* RuAl (CsCl structure) Σ3 (112)[1-10] STGB containing Zn substituted for Ru, 4.59 solute atoms per nm²: r2SCAN + Landauer transport (remark: this method missed its lab check on pure metals' clean boundaries; the solute changed the boundary's structure; may not be converged) additional specific resistance due to the solute 1.01 fΩ m², area-normalized resistance 1.67 fΩ m², average electron reflection coefficient 69.5 %, Landauer conductance per unit area 0.4166 ×10¹⁵ S/m²
* gaseous Cu(hfac)(vtms)⁺, cation of: (hexafluoroacetylacetonato)(vinyltrimethylsilane)copper: ωB97M-V//ωB97X-D3(BJ) multiplicity of the most stable spin state 2